Computed values

Crystal  System  Functional  Remark  Result
gas-phase ion-pair formation e⁻ + SiCl(OMe) → SiCl⁺ + OCH3⁻ + e⁻  -  PBE0-D3(BJ)//ωB97X-D3(BJ)  not checked against measurements  thermodynamic threshold energy at 0 K 10.63 eV
bare NiSi(010), in the setting Pnma, whose b is the shortest axis  Cl atom (bonded to Mo, and to Si of the surface; one of 2 alike) of intact adsorbed MoCl5, coverage 0.89 per nm²  r2SCAN on r2SCAN+rVV10 geometries  the thin slab distorts; the surface is metastable, as it has a lower form; partly dissociated, with a bond stretched by over 18%; at best metastable, as a reacted form is lower  Q_Bader of Cl (ground state) -0.69 e; Bader atomic charge q(Cl) in the core-hole final state, hole charge counted -0.09 e; number of electrons gained by the adsorbate on core-hole formation from Bader analysis, which overestimates the charge transfer 0.53; full span of initial-state Cl 2p3/2 XPS shifts within the set of like atoms (highest − lowest) 0.25 eV
monoclinic hafnium(IV) oxide  Si–C complex (Si_Hf–C_O), charge +3, at a 3-fold site of O, C1 symmetry, local vibrational mode: the highest of 2, mainly a stretch of O-C  RPBE at r2SCAN's lattice  its lab check passed, but had no case like this  harmonic vibrational frequency 1244 cm⁻¹
F-terminated α-Al2O3(0001) (15.3 F/nm²)  ligand transfer F* + CCl4 → Cl* + CFCl3, which hands Cl to a top Al atom (originally bonded to 3 O and 3 F), cell area 1.37 nm²  RPBE//r2SCAN+rVV10  not checked against measurements  adsorption energy E_ads prior to reaction, with negative values for exothermic adsorption 0.18 eV; reaction energy from the separated reactants to the separated products, in the surface's lowest form found 1.08 eV